Simulation summary

r2SCAN gives La4Ti3O12 (P-1) a hole effective mass m_h* at 11° from [010] of 3.7 m_e and a hole effective mass at 17 degrees from the direction perpendicular to the ab plane of 12 m_e.
r²SCAN+U predicts that SrCrF4 (C2/c, #15) has a hole effective mass along [010] of 12 m_e, a hole effective mass along the c axis of 14 m_e and a hole effective mass along a* of 27 m_e.
r²SCAN+rVV10 gives Ta2OCl8 (C2/m, #12) a hole effective mass along [010] of 1.9 m_e, a hole effective mass at 15 degrees from the direction perpendicular to the ab plane of 4.0 m_e and a hole band mass in a direction inclined at 15° to [100] of 11 m_e.
r²SCAN+rVV10 predicts that CsVSeS2 (P-1) has a hole effective mass along the a axis of 0.73 m_e and an effective mass of holes at 5° to the c-axis of 22 m_e.
r²SCAN+U+rVV10 gives Co(OH)Cl (P63mc, #186) a valence-band hole effective mass within the ab plane of 1.7 m_e.
r2SCAN gives CePaAsN2 (I4mm, #107) a valence-band hole effective mass within the ab plane of 0.48 m_e and a hole effective mass along the c axis of 1.8 m_e.
r²SCAN+rVV10 predicts that Ba5Bi2O2 (C2/m) has an effective mass of holes at 5° to the c-axis of 0.72 m_e, a m_h at 5° to the (100) plane normal of 4.8 m_e and a hole effective mass along [010] of 5.8 m_e.
r²SCAN+rVV10 predicts that K2CdBr3Cl (Immm, #71) has a hole effective mass along [010] of 1.1 m_e, a hole effective mass along the c axis of 2.6 m_e and a hole effective mass along the a axis of 13 m_e.
r2SCAN predicts that BiTiNbO6 (P1, #1) has an effective mass of holes at 21° to the ac-plane normal of 0.85 m_e, a hole band mass in a direction inclined at 19° to [100] of 2.8 m_e and a m*_h (17° off [10−1]) of 4.1 m_e.
r²SCAN+rVV10 predicts that LiPd(IO3)4 (P-1) has an effective hole mass m_h parallel to [1−10] of 18 m_e and a m*_h (15° off [111]) of 40 m_e.
r²SCAN+rVV10 predicts that Rb2US2Br2 (I4/mmm, #139) has a valence-band hole effective mass within the ab plane of 4.5 m_e and a hole effective mass along the c axis of 30 m_e.
r2SCAN gives Tl2Ni2NpS4 (C2/m, #12) an effective mass of holes at 19° to the c-axis of 1.7 m_e, a hole effective mass along [010] of 2.5 m_e and a m_h at 19° to the (100) plane normal of 5.4 m_e.